compound	symmetry	system	theory	result
zirconium nitride Zr$_{3}$N	R-3c	neutral N vacancy, N-rich	r²SCAN	defect formation energy 4.07 eV
L12 TiRh$_{3}$	-	-	r²SCAN	spin polarisation of the current, negative for the minority spin 0.00 %; lowest plasma frequency of any direction 6.09 eV; highest plasma frequency of any direction 6.09 eV; resistivity times mean free path 7.1 10⁻¹⁶ Ω m²; resistivity times mean free path, along the best axis 7.1 10⁻¹⁶ Ω m²; resistivity times mean free path, along the worst axis 7.1 10⁻¹⁶ Ω m²
hafnium copper silicide HfCuSi$_{2}$	P4/nmm	(1 1 2) surface	r²SCAN	surface energy 1.84 J/m2
MgZr2S4	Cmmm	-	r²SCAN	bulk modulus 98 GPa